First-principles data

* Rb2TlBi (P21/m, #11), T/K = 300: r²SCAN+rVV10 percentage ratio of third-order to harmonic forces under classical thermal sampling 28, percentage contribution of four-phonon processes to the scattering of heat-carrying phonons 11, 100 × κ_C/(κ_P + κ_C) 12
* La2O2Te (P63/mmc, #194), T/K = 600: r2SCAN percentage ratio of third-order to harmonic forces under classical thermal sampling 21, percentage contribution of four-phonon processes to the scattering of heat-carrying phonons 10, 100 × κ_C/(κ_P + κ_C) 7
* β-KBiP2Se6, T/K = 300: r²SCAN+rVV10 percentage ratio of third-order to harmonic forces under classical thermal sampling 18, percentage contribution of four-phonon processes to the scattering of heat-carrying phonons 17, 100 × κ_C/(κ_P + κ_C) 33
* Co3(C2O4)(SeO3)2 (C2/m, #12), T/K = 600: r²SCAN+U percentage ratio of third-order to harmonic forces under classical thermal sampling 19, percentage contribution of four-phonon processes to the scattering of heat-carrying phonons 24, 100 × κ_C/(κ_P + κ_C) 27
* Cu2AlSe2S (Cc, #9), T/K = 300: r2SCAN percentage ratio of third-order to harmonic forces under classical thermal sampling 22, percentage contribution of four-phonon processes to the scattering of heat-carrying phonons 13, 100 × κ_C/(κ_P + κ_C) 2
* Ba2CrTaO6 (Fm-3m), at 600 K: r²SCAN+U percentage ratio of third-order to harmonic forces under classical thermal sampling 21, percentage contribution of four-phonon processes to the scattering of heat-carrying phonons 9, 100 × κ_C/(κ_P + κ_C) 8
* Ca2MnRhO6 (P21/m, #11), T/K = 600: r²SCAN+U percentage ratio of third-order to harmonic forces under classical thermal sampling 23, percentage contribution of four-phonon processes to the scattering of heat-carrying phonons 13, 100 × κ_C/(κ_P + κ_C) 22
* La2Cl5 (P21/m, #11), T/K = 300: r²SCAN+rVV10 percentage ratio of third-order to harmonic forces under classical thermal sampling 20, percentage contribution of four-phonon processes to the scattering of heat-carrying phonons 7, 100 × κ_C/(κ_P + κ_C) 6